Computed values

Compound & Space group & System & Theory & Remark & Result \\
\hline
pristine Ta-terminated θ-TaN (0001) surface & - & ordered monolayer of the amine C4H11N (R-NH2 → RNH2*, R = butyl), areal density 4.48 nm⁻², 1-molecule supercell & BEEF-vdW on rev-vdW-DF2 geometries & this kind of calculation missed its lab check; such changes were mostly too negative & work function shift relative to the uncoated surface -2.73 eV \\
the reactant complex of the gas-phase ligand exchange PtH3F3 + BH3 → PtH4F2 + BH2F & - & triplet & ωB97X-D3(BJ) & a species has a lower, rearranged form & S − ΣS(free reactants) at 298 K, 1 bar -134.4 J/(mol K) \\
indium monophosphide & F-43m & ordered alloy with silicon at a site fraction x = 1/8 on the phosphorus sublattice, neutral In8P7Si supercell, space group F-43m, uniaxial tension along [111], all other stress components relaxed & HSE06 on r2SCAN geometries & on a coarse k-mesh that may miss the band edges & energy gap E_g at the strain where the r2SCAN stress is largest (top of the filled states to bottom of the empty states, vanishing if the solute adds free electrons or holes) 0.00 eV \\
subsurface interstitial F under the stepped Rh(211) surface & - & the most weakly bound atom of an adsorbed layer of 5.6 F atoms/nm² (4 per cell), with the others left on the surface, most stable site 2.15 to 4.3 Å deep & r2SCAN+rVV10 on rescaled rev-vdW-DF2 geometries & the same calculation in rev-vdW-DF2 missed its lab check on pure metals; the slab may have a lower magnetic state & ΔE vs. F(ads) 4.76 eV \\
α-quartz SiO2 & P3221 & Mg on Si's site next to Sn on Si's site, charge -1, spin 1/2, about C1 symmetry, nucleus: Mg with 4 O at 1.82 to 2.01 Å, part of the defect, 2.01 Å from the atom with the most spin & DD-PBE0 on HSE06 geometries & HSE06, which gave the structure, may spread the hole too far; the isotropic part lacks core polarization & A_iso(²⁵Mg) 3.98 MHz; axial component b of the ²⁵Mg hyperfine tensor (A_∥ = A_iso + 2b) -0.18 MHz \\
second intermediate in the aqueous cleavage of the Ge-O bond of Ge(OH)3-OSiH3 (a cluster model of SiGe's oxide) by H3PO4 & - & 2 further explicit waters, etchant at 1 mol/L, associative path; at this point: adduct & B3LYP-D4/C-PCM & - & r(Ge–O_leaving) 2.063 Å \\
non-crystalline ZrSiO4 & - & one Kr atom, at one cell's bottleneck, in a ring of 2 Zr, 4 Si and 6 O atoms, centred 1.66 Å from the nearest atom of the undisturbed glass, closest contact Kr to O 2.57 Å & rev-vdW-DF2 on r2SCAN+rVV10 geometries & not checked against measurements; a learned potential made the glass; bonds of the glass change & permeation energy barrier ΔE_perm (top of the easiest pathway through the glass, with the free gas as zero) 4.13 eV; overall diffusion barrier along the optimal minimum-energy path (MEP) through the glass, referenced to the lowest-energy site 3.15 eV \\
V_Si near the HfO2/Si(001) interface & - & 4.6 Å into the Si from interface 2, the lower (001) face of Si against HfO2, at a site bonded to 4 Si & HISS & one site in one model; the same calculation in HSE06 missed its lab check & +2/0 trap level above the silicon valence band edge 0.07 eV \\
amorphous Ga-Zn-O with Ga:Zn = 2:1 & - & O atom (bonded to 2 Ga and 2 Zn; 3.57 Å from the defect) at an O vacancy (charge 0; the missing O was bonded to 2 Ga and 2 Zn; nearest metals Zn at 2.1 Å, Ga at 2.2 Å, Ga at 2.2 Å, Zn at 2.3 Å and Ga at 3.5 Å) & r2SCAN meta-GGA & not checked against measurements; a learned potential made the glass; with the core hole its sign may differ & initial-state O 1s binding energy relative to the average for oxygen in the defect-free film 0.17 eV; initial-state O 1s core-level shift (CLS) from the same atom's binding energy in the pristine structure 0.11 eV \\
diamond cubic Si & Fd-3m & Pt on Si's site next to S on Si's site, charge 0, spin 1, about C3v symmetry, nucleus: Si with 4 Si at 2.36 Å, 7.7 Å from the atom with the most spin, mean of 6 alike & DD-PBE0 on HSE06 geometries & the ground state is unsure; sensitive to the k-mesh & spin density integrated over the atom's Voronoi cell 0.014 electrons \\
amorphous In-Zn-O with In:Zn = 2:1 & - & In atom (bonded to 6 O; 3.94 Å from the defect) at an O vacancy holding one H (charge -1; as H on metal; the missing O was bonded to 3 In and 1 Zn; nearest metals In at 1.8 Å, In at 2.3 Å, Zn at 2.7 Å, In at 3.7 Å and In at 3.8 Å) & HSE06 on r2SCAN geometries & such values missed their lab check, which had only other elements; a learned potential made the glass; it may ionize in a larger cell; metals trap two of the electrons, and in HSE06 such forms are almost never as stable as charge +1 & QCC C_Q for In-115 145 MHz \\
HfB2 & P6/mmm & interstitial Sn & RPBE on r2SCAN geometries & not checked against measurements; may not be converged with the cell's size; it pushes an atom of B off its site & dissolution energy of Sn, referenced to bulk Sn 13.37 eV \\
bare beta-Ga2O3 (010) & - & band of the symmetric C-H stretch of CH3 bonded to Si (3 modes per cell) at the reacting site after the step SiMe3(NMe2) → SiMe3* + NMe2*, supercell cross-section 1.4 nm² & DFT (PBEsol) & not checked against measurements; the product may have lower forms & per-cell infrared absorption intensity for light polarized normal to the surface 2.7 km/mol \\
amorphous oxide with a metal composition of In:Ga:Zn = 2:1:3 & - & O atom (bonded to 2 In and 2 Zn; 3.93 Å from the defect) at an O vacancy (charge +2; the missing O was bonded to 2 In and 1 Zn; nearest metals Zn at 2.3 Å, In at 2.3 Å, In at 2.8 Å, In at 3.1 Å and In at 3.2 Å) & r2SCAN meta-GGA & not checked against measurements; a learned potential made the glass; without the cell's charged background, about 0.2 eV higher per unit of positive charge; with the core hole its sign may differ & initial-state O 1s binding energy relative to the average for oxygen in the defect-free film 0.12 eV; initial-state O 1s core-level shift (CLS) from the same atom's binding energy in the pristine structure -0.04 eV \\
O_i defect in amorphous In-Ga oxide, cation ratio In:Ga = 1:1 & - & where at net charge 0 the defect is a peroxide dumbbell, its two O ends bound to In at 2.26/2.31/2.41 Å and 2.16/2.30 Å respectively & r2SCAN meta-GGA & a learned potential made the glass; not checked against measurements, and a related check on crystals missed; a single hole may be bound too weakly; one site in one model; a lower form of another sort isn't counted & charge-state transition level (0/−1) under the CBM 0.75 eV; charge-state transition level (−1/−2) under the CBM 1.23 eV; charge-state transition level (0/−1) referenced to the VBM 0.72 eV; charge-state transition level (−1/−2) referenced to the VBM 0.25 eV \\
the first transition state in the aqueous cleavage of the Si-O bond of SiF-O at a corner of the cube Si8O12, whose other corners bear H (a cluster model of SiO2) by water & - & 3 further explicit waters, in pure water, associative path; at this point: Si-O forms & B3LYP-D4/C-PCM & - & r(Si–O_leaving) 1.628 Å; forming Si–O bond distance 2.244 Å; bond angle between the attacking and departing groups 80 ° \\
titanium disilicide & P6222 & (01-12) cleavage, C40, cut across a 0.44 Å spacing, both faces Si-terminated with 1 and 2 Si per cell in the outer layers & r2SCAN meta-GGA & not checked against measurements; r2SCAN probably overstates the clean faces' magnetism & ideal work of separation to form two surfaces relaxed with (1×1) periodicity 3.96 J/m²; unrelaxed cleavage energy (total for both faces) 4.59 J/m²; maximum traction under rigid separation 31.1 GPa; opening displacement at peak traction 0.6 Å; rigid separation energy per cut bond 0.59 eV \\
amorphous In-Ga oxide (In:Ga = 2:1) & - & Ga atom (bonded to 5 O at 1.87 to 2.04 Å), defect-free, quenched sample 5 & r2SCAN with semicore states & such values missed their lab check; a learned potential made the glass & gallium-71 quadrupolar coupling C_Q 17.5 MHz \\
La2O3(0001) (hexagonal phase, clean surface) & - & Cl atom (bonded to 3 La of the surface) of reacted Si2Cl6 (split into Cl4Si2 (on La and O) and 2 × Cl (on La)), θ = 0.83 nm⁻² & r2SCAN ΔSCF on r2SCAN+rVV10 geometries & not checked against measurements; other products may be lower & initial-state contribution to the chlorine 2p3/2 chemical shift from chlorine bonded to silicon in Si2Cl6 vapour -2.60 eV \\
free-standing Hf0.5Zr0.5O2 slab (parent phase: polar orthorhombic Pca21, orientation: (001), cation layers: 4) & - & P along c, Hf and Zr ordered on alternate planes, 1×2 in-plane supercell, transfer of 1 O²⁻ per 53 Å² from the negative side to the positive side & r2SCAN+rVV10 & not checked against measurements; it may have no barrier to the lower form; rough, as the bare film leaves this phase; only metastable & E(film with charges on its faces) − E(bare film), per charge pair 2.571 eV \\
AlAs & F-43m & As on Al's site at the Al core of the 30° Shockley partial, Burgers vector 1/6⟨112⟩, line along ⟨110⟩, glide plane (111), core structure: glide set, with its core atoms paired along the line, one defect per 16.1 Å of line & r2SCAN meta-GGA & this method missed its lab check in Si; includes the potential of a charged line, which depends on the cell & binding energy to the dislocation (positive = attractive) for a mid-gap Fermi level, charge state +2 at the core and +1 in the bulk 1.70 eV; E_b to the dislocation (q = +2, E_b > 0 attractive) 2.22 eV; E_b to the dislocation (q = +1, E_b > 0 attractive) 1.72 eV \\
amorphous In-Ga-O with In:Ga = 3:1 & - & O atom (bonded to 1 In and 2 Ga; 2.42 Å from the defect) at an O vacancy (charge +2; the missing O was bonded to 3 In and 1 Ga; nearest metals In at 1.9 Å, In at 2.2 Å, Ga at 2.4 Å, In at 2.6 Å and In at 3.3 Å) & HSE06 on r2SCAN geometries & such values missed their lab check; a learned potential made the glass & ¹⁷O quadrupole coupling constant (C_Q) 3.71 MHz \\
clean MgO(100) & - & reaction MgCl2(NMe3)2* + 2 H* (on O) → Mg vacancy holding 2 H + MgCl2(NMe3)2(g) at a top Mg atom (originally bonded to 5 O), 1.41 nm^2 surface supercell & r2SCAN+rVV10 & not checked against measurements; a state may be metastable & desorption energy of the volatile etch product 1.90 eV \\
Cu(hfac)(vtms) adsorbed on Al-terminated θ-CuAl2(001) precovered with 1.6 hfac per nm² & - & 1.83 nm² cell, hfac: hexafluoroacetylacetonate, vtms: vinyltrimethylsilane, SiC5H12 & RPBE//rev-vdW-DF2 & the same calculation in rev-vdW-DF2 missed its lab check on clean surfaces; the surface itself rearranges; the layer rearranges into a higher form than its reference, and a lower one may exist; it may split as it lands; it binds differently on the clean surface & ΔE_ads relative to the clean surface (positive = weaker adsorption) 1.62 eV \\